{"formula": "BaZrCu", "sg": "P4/nmm", "xc": "optB88-vdW", "density of states within about 0.2 eV of the Fermi energy [states/eV per atom]": 1.245}